Computed values

compound; symmetry; system; functional; HSE06 band gap with 10% exact exchange [eV]
OsAl2; I4/mmm; share: 10; HSE06 with 10% exact exchange; 0.56